Calculated properties

## WH2 (Fm-3m, cubic)
r2SCAN meta-GGA results
r2SCAN superconducting gap anisotropy on the Fermi surface: 34 %
intrinsic coherence length ξ_0: 32 nm
r2SCAN London penetration depth λ_L in the clean limit: 37 nm
electron–phonon coupling constant times mean square phonon energy in r2SCAN: 1697 meV²
α²F-weighted log-average phonon energy from r2SCAN: 12.0 meV